Calculated properties

Q: What does r²SCAN+rVV10 give for Ti2FeSi2 (C2/m)?
A: The density is 4.98 g/cm³, the energy above competing phases is 61 meV/atom, the cohesive energy is 5.54 eV/atom and the states at Fermi level is 0.42 per eV per atom.

Q: What does r2SCAN meta-GGA give for Rh₆Sn₄B (P6₃/mmc)?
A: The density is 9.76 g/cm³, the energy above competing phases is -36 meV/atom, the cohesive energy is 5.22 eV/atom and the states at Fermi level is 0.22 per eV per atom.

Task: estimate the r2SCAN meta-GGA result for AgGa3P2Se2 (P-4m2).
Answer: density 4.96 g/cm³, energy above competing phases 18 meV/atom and cohesive energy 3.42 eV/atom

Q: What does rev-vdW-DF2 give for SrBiO₂I (Cmcm)?
A: The density is 6.57 g/cm³ and the energy above competing phases is -98 meV/atom.

Q: What does r2SCAN meta-GGA give for MgGa₂GeN₄ (I4̄)?
A: The density is 5.27 g/cm³, the energy above competing phases is 41 meV/atom and the cohesive energy is 4.46 eV/atom.

Task: estimate the r²SCAN+rVV10 result for Na3Y3(BO3)4 (P63mc).
Answer: density 3.19 g/cm³, energy above competing phases 24 meV/atom and cohesive energy 6.47 eV/atom

Task: estimate the r²SCAN+U result for Ba₂Fe₂O₅ (P4/mmm).
Answer: density 6.00 g/cm³ and energy above competing phases 44 meV/atom

Task: estimate the r2SCAN meta-GGA result for Ca₄Mg₃In (R3̄m).
Answer: density 2.39 g/cm³, energy above competing phases 40 meV/atom, cohesive energy 2.21 eV/atom and states at Fermi level 0.70 per eV per atom